{"formula": "the reaction SiH2I2* → SiH2I* + I* on Si-terminated tetragonal WSi2(112) precovered with 9.6 CO per nm²", "case": "1.24 nm² cell", "xc": "RPBE//rev-vdW-DF2", "remark": "the layer has a lower arrangement that the search missed; the barrier may be too high, as the path starts above the reactants' lowest state; the surface itself rearranges; counts from the reactant's rearranged layer; the top may be too high, as its layer is in a higher form than the reactant's; the search may have missed a lower arrangement of the layer; may include a further rebuilding of the surface; the layer is metastable; only an estimate, as no saddle converged", "Ea,app (from the gas-phase reactant) [eV]": 1.97}
{"formula": "splitting of surface-bound CH3CH2OH into surface-bound CH2CH2OH and H on the ruthenium (0001) surface already carrying 1.9 cyclopentadienyl ligands per square nanometer", "case": "simulation cell of 1.59 nm² in the surface plane", "xc": "r2SCAN+rVV10//rev-vdW-DF2", "remark": "the same calculation in rev-vdW-DF2 missed its lab check on clean surfaces' barriers; any barrier to entering the layer is left out", "Ea,app (from the gas-phase reactant) [eV]": -0.15}
{"formula": "Al(CH3)I2(a) → Al(CH3)I(a) + I(a) on the Mo(110) facet", "xc": "rev-vdW-DF2", "remark": "this method missed its lab check", "Ea,app (from the gas-phase reactant) [eV]": -4.00}
{"formula": "the reaction Ir(MeCp)(cod)* → Ir(cyclo[C(CH2)CHCHCHCH])(cod)* + H* on Ir(111) precovered with 5.6 CO per nm²", "case": "1.61 nm² cell, cod: 1,5-cyclooctadiene", "xc": "r2SCAN+rVV10//rev-vdW-DF2", "remark": "the same calculation in rev-vdW-DF2 missed its lab check on clean surfaces' barriers; any barrier to entering the layer is left out", "Ea,app (from the gas-phase reactant) [eV]": -0.79}
{"formula": "reaction Mo(C6H6)2* → Mo(C6H6)* + C6H6* on Si-terminated tetragonal MoSi2(112) precovered with 1.2 C6H6 per nm²", "case": "simulation cell of 1.65 nm² in the surface plane", "xc": "rev-vdW-DF2", "remark": "this method missed its lab check on clean surfaces' barriers; the path may rise further; any barrier to entering the layer is left out; only an estimate, as no saddle converged", "Ea,app (from the gas-phase reactant) [eV]": -0.99}
{"formula": "reaction Rh(CH2CHCH2)(CO)2* → Rh(CH2CHCH)(CO)2* + H* on Si-terminated MnP-type RhSi(011) (axes b < a < c) precovered with 3.8 CH2CHCH2 per nm²", "case": "simulation cell of 1.58 nm² in the surface plane", "xc": "r2SCAN+rVV10//rev-vdW-DF2", "remark": "the same calculation in rev-vdW-DF2 missed its lab check on clean surfaces' barriers; the layer has a lower arrangement that the search missed; the barrier may be far too high, as the path may not begin at the reactant's lowest pose; the barrier may be too low, as DFT didn't follow the whole path; any barrier to entering the layer is left out", "Ea,app (from the gas-phase reactant) [eV]": -0.69}
{"formula": "Si2Cl6(ads) → SiCl2SiCl3(ads) + Cl(ads) on Si-terminated CoSi2(111) at an Cl precoverage of 8.1 nm⁻²", "case": "simulation cell of 1.12 nm² in the surface plane", "xc": "RPBE//rev-vdW-DF2", "remark": "the saddle has no imaginary mode on a rigid slab; the surface itself rearranges; the layer rearranges into a higher form than its reference, and a lower one may exist; the saddle is mainly another motion than the bond's breaking", "Ea,app (from the gas-phase reactant) [eV]": 5.64, "transition-state energy relative to that on the clean surface, both referenced to the gas phase [eV]": 3.94}
{"formula": "dissociation of adsorbed CH3CH2I into adsorbed CH2CH2I and H on CH2CHCH2-precovered Rh(111) (3.0 CH2CHCH2 per nm²)", "case": "simulation cell of 1.01 nm² in the surface plane", "xc": "rev-vdW-DF2", "remark": "this method missed its lab check on clean surfaces' barriers; any barrier to entering the layer is left out", "Ea,app (from the gas-phase reactant) [eV]": 0.04}
{"formula": "dissociation of adsorbed AlI3 into adsorbed AlI2 and I on PF3-precovered Al/Co-terminated CoAl(110) (3.3 PF3/nm²)", "case": "simulation cell of 0.91 nm² in the surface plane", "xc": "r2SCAN+rVV10//rev-vdW-DF2", "remark": "the same calculation in rev-vdW-DF2 missed its lab check on clean surfaces' barriers; the layer rearranges into a higher form than its reference, and a lower one may exist; the slab's lower magnetic state isn't used", "Ea,app (from the gas-phase reactant) [eV]": -2.46, "transition-state energy relative to that on the clean surface, both referenced to the gas phase [eV]": 1.25}
{"formula": "Si3H8* → SiH3SiH2* + SiH3* step on Si-terminated Mo3Si(110) already holding 3.0 CO* per nm²", "case": "simulation cell of 1.35 nm² in the surface plane", "xc": "optB88-vdW//rev-vdW-DF2", "remark": "the same calculation in rev-vdW-DF2 missed its lab check on clean surfaces' barriers", "Ea,app (from the gas-phase reactant) [eV]": -1.55, "transition-state energy relative to that on the clean surface, both referenced to the gas phase [eV]": -0.03}
{"formula": "reaction Ni(tmeda)Cl2* → Ni(CH3N(CH2)CH2CH2N(CH3)CH3)Cl2* + H* on Ni/Si-terminated NiSi(111) precovered with 3.9 I per nm²", "case": "1.54 nm² cell, tmeda: tetramethylethylenediamine", "xc": "optB88-vdW//rev-vdW-DF2", "remark": "the same calculation in rev-vdW-DF2 missed its lab check on clean surfaces' barriers; the barrier may be too high, as the path starts above the reactants' lowest state; the barrier may be too low, as DFT didn't follow the whole path; any barrier to entering the layer is left out", "Ea,app (from the gas-phase reactant) [eV]": 0.16}
{"formula": "reaction Ru(EtCp)2* → Ru(EtCp)* + (EtCp)* on Al/Ru-terminated RuAl(110)", "xc": "RPBE//rev-vdW-DF2", "remark": "the saddle is mainly another motion than the bond's breaking", "Ea,app (from the gas-phase reactant) [eV]": 2.70}
{"formula": "reaction TiI4* → TiI3* + I* on Al-terminated γ-TiAl(110) precovered with 8.8 CH3 per nm²", "case": "simulation cell of 1.37 nm² in the surface plane", "xc": "optB88-vdW//rev-vdW-DF2", "remark": "the same calculation in rev-vdW-DF2 missed its lab check on clean surfaces' barriers; the layer has a lower arrangement that the search missed; the surface itself rearranges; counts from the reactant's rearranged layer; the search may have missed a lower arrangement of the layer; may include a further rebuilding of the surface; the layer is metastable; any barrier to entering the layer is left out; DFT didn't follow the whole path", "Ea,app (from the gas-phase reactant) [eV]": -0.40}
{"formula": "Ti(CH3)Cl3(ads) → TiCl3(ads) + CH3(ads) on Si-terminated TiSi2(111) (C54 phase) precovered with 17.6×10¹⁴ H atoms/cm²", "case": "simulation cell of 1.36 nm² in the surface plane", "xc": "RPBE//rev-vdW-DF2", "remark": "the layer has a lower arrangement that the search missed; the barrier may be far too high, as the path may not begin at the reactant's lowest pose; the surface itself rearranges; the layer rearranges into a higher form than its reference, and a lower one may exist; the search may have missed a lower arrangement of the layer; may include a further rebuilding of the surface; only an estimate, as no saddle converged", "Ea,app (from the gas-phase reactant) [eV]": 1.85, "transition-state energy relative to that on the clean surface, both referenced to the gas phase [eV]": 1.34}
{"formula": "the reaction SiH3N(CH3)2* → N(CH3)2* + SiH3* on Ru/Si-terminated CsCl-type RuSi(110) precovered with 14.4 Si per nm²", "case": "0.97 nm² cell", "xc": "RPBE//rev-vdW-DF2", "Ea,app (from the gas-phase reactant) [eV]": 0.94}
{"formula": "the reaction ScCp2Cl* → ScCp2* + Cl* on Al/Sc-terminated Al3Sc(111) precovered with 10.3 Sc per nm²", "case": "2.03 nm² cell", "xc": "RPBE//rev-vdW-DF2", "remark": "the program warned about an electronic state", "Ea,app (from the gas-phase reactant) [eV]": -1.19}
{"formula": "reaction Al(N(CH3)2)3* → Al(N(CH3)2)2* + N(CH3)2* on Al/Ni-terminated NiAl(110) precovered with 3.0 (EtCp) per nm²", "case": "simulation cell of 1.64 nm² in the surface plane", "xc": "optB88-vdW//rev-vdW-DF2", "remark": "the same calculation in rev-vdW-DF2 missed its lab check on clean surfaces' barriers; the layer rearranges into a higher form than its reference, and a lower one may exist", "Ea,app (from the gas-phase reactant) [eV]": 1.03}